r²SCAN+rVV10 run on MgPbAg₂S₄ (I4̄) finished: atomic volume = 24.3 Å3/atom
r2SCAN run on Cu2ZnO2 (P3121) finished: atomic volume = 12.1 Å3/atom
r²SCAN+rVV10 run on BaSrBe4N4 (P4/mbm) finished: atomic volume = 12.5 Å3/atom
PBEsol run on AgIr₂P₂Cl (I4/mmm) finished: atomic volume = 18.9 Å3/atom
r2SCAN run on CoW₄Si (P4/mcc) finished: atomic volume = 14.2 Å3/atom
r2SCAN run on AgPt₃NaB (P6/mmm) finished: atomic volume = 16.4 Å3/atom
r2SCAN run on AlCa₂SrO₄F (I4/mcm) finished: atomic volume = 12.6 Å3/atom
r2SCAN run on SrLaAlGeO6 (P4/nmm) finished: atomic volume = 11.0 Å3/atom
r²SCAN+U run on Ni6WO9 (R-3) finished: atomic volume = 10.1 Å3/atom
r2SCAN run on Li2AgCdC8 (P-6m2) finished: atomic volume = 12.3 Å3/atom
r2SCAN run on MnRuTe (F-43m) finished: atomic volume = 18.8 Å3/atom
r2SCAN run on NiVTa (Cmcm) finished: atomic volume = 13.9 Å3/atom